Simulation summary

crystal	symmetry	case	method	remark	engineering shear strain at peak shear stress [%]
NbN (niobium nitride)	Fm-3m	(001)[110] shear loading, all other σ_ij = 0	RPBE	not checked against measurements; in r2SCAN the structure is unstable, or nearly so, even before it's strained; another distortion may set in much earlier; earlier instabilities weren't tested	42
SrTiO3 (strontium titanate)	Pm-3m	cubic perovskite, (110)[001] shear, remaining stress components relaxed	GGA-PBEsol	not checked against measurements; in r2SCAN the structure is unstable, or nearly so, even before it's strained; another distortion may set in much earlier; earlier instabilities weren't tested	45.5
AlAs (aluminum arsenide)	F-43m	(111)[1-10] shear loading, all other σ_ij = 0	GGA-PBEsol	not checked against measurements	28
GaAs (gallium arsenide)	F-43m	(001)[110] shear loading, all other σ_ij = 0	GGA-PBEsol	not checked against measurements	28
Ta (tantalum)	Im-3m	(001)[100] shear loading, all other σ_ij = 0	GGA-PBEsol	not checked against measurements; the crystal gives way abruptly	23.6
RuAl (ruthenium aluminide)	Pm-3m	(112)[-1-11] shear loading, all other σ_ij = 0	GGA-PBEsol	not checked against measurements; in r2SCAN an instability sets in before the peak	22.2
TiN (titanium nitride)	Fm-3m	(110)[001] shear loading, all other σ_ij = 0	r2SCAN meta-GGA	not checked against measurements; in r2SCAN an instability sets in before the peak	38.5
Ge	Fd-3m	in shear on (111) along [1-10], other stresses relaxed	GGA-PBEsol	not checked against measurements	22.5
Si3N4 (silicon nitride)	P63/m	isostructural with β-Si3N4, shear plane (11-20), shear direction [0001], remaining stresses relaxed	GGA-PBEsol	not checked against measurements	26.2
Ni (nickel)	Fm-3m	(111)[11-2] shear loading, all other σ_ij = 0	r2SCAN meta-GGA	not checked against measurements	14